crystal & case & theory & remark & result \\
\hline
amorphous SiO$_2$ with a free OH density of 1.4 nm⁻² & etch step (*O)3Si(OH) + H2O(g) + H2O(g) → (*O)2Si(OH)2 + *OH + H2O(g) (H2O breaking the Si-O back bond, with a second H2O as the proton's relay), at the Si atom initially coordinated to four O atoms at 1.62, 1.63, 1.65 and 1.66 Å, breaking the 1.66 Å bond, 1.45 nm² supercell & HSE06-D3(BJ)//r2SCAN+rVV10 & one patch of a glass that a learned potential made; one site of one small amorphous model; the surface is metastable, as it has a lower form & vacuum-referenced energy of the slab's lowest unoccupied state after reaction and desorption of any volatile product -1.87 eV \\
hydroxylated monoclinic ZrO$_2$($\bar{1}$11) surface bearing 4.5 bridging OH per nm² & reaction O-H* + HfCp(NMe2)3 → O-Hf(C5H5)(NMe2)2* + HNMe2 (first ligand exchange), simulation cell of area 1.33 nm² & HSE06-D3(BJ)//r2SCAN+rVV10 & - & E$_{LUMO}$ − E$_{vac}$ of the slab after reaction, with any gaseous byproduct removed -1.73 eV \\